Simulation summary

| formula | system | method | remark | log10 of the defect's diffusivity in cm²/s (charge +1, at 100 °C) | log10 of the defect's diffusivity in cm²/s (charge +1, at 200 °C) | log10 of the defect's diffusivity in cm²/s (charge +1, at 300 °C) | log10 of the defect's diffusivity in cm²/s (charge +1, at 400 °C) |
|---|---|---|---|---|---|---|---|
| H_i defect in amorphous In-Ga-Zn oxide, cation ratio In:Ga:Zn = 1:1:2 | 162-atom cell, configuration 3 | HISS + transition-state theory with r²SCAN prefactors | a learned potential made the glass; the activation energy is too high, to judge by measurements | -15.3 | -12.5 | -10.7 | -9.4 |
| interstitial H in amorphous In-Hf oxide (In:Hf = 5:1) | 155-atom sample no. 2 | r²SCAN + transition-state theory | a learned potential made the glass; the activation energy is too high, to judge by measurements on In-Ga-Zn oxides | -16.3 | -13.2 | -11.2 | -9.8 |
| H_i in a-In-Ga-O (In:Ga = 1:2) | 180-atom cell, configuration 4 | r²SCAN + transition-state theory | a learned potential made the glass; the activation energy is too high, to judge by measurements | -20.9 | -16.8 | -14.1 | -12.3 |
| interstitial H in amorphous In-Ga-Zn oxide (In:Ga:Zn = 1:3:6) | 154-atom sample no. 1 | HSE06 (relaxed in HSE06) + transition-state theory with r²SCAN prefactors | a learned potential made the glass; the activation energy is too high, to judge by measurements | -16.5 | -13.3 | -11.3 | -9.8 |